First-principles data

wurtzite boron nitride, germanium-on-boron substitution, 1 in 18 by DFT (PBEsol) -> energy of substitution 8.80 eV
FeCo3 in Pm-3m by DFT-LDA -> net magnetization 1.78 μB per atom
Co2Rh in P-3m1 by DFT (PBEsol) -> atomic volume 11.6 Å3/atom
MgCdSSe in P3m1 by DFT (PBEsol) -> atomic volume 25.3 Å3/atom
PtSnS4 in C2/m by vdW-DF -> conduction-band effective mass 0.51 m₀
TaSiC2 in P3m1 by DFT (PBE) -> density of states within about 0.4 eV of the Fermi energy 0.405 states/eV per atom
Al10CrW in P312, germanium-on-aluminum substitution (site 2 of 5), 1 in 30 by rev-vdW-DF2 -> density of states within about 0.4 eV of the Fermi energy 0.263 states/eV per atom
Mg2Li3 in C2/m by PBE+D3(BJ) -> density of states within about 0.2 eV of the Fermi energy 0.441 states/eV per atom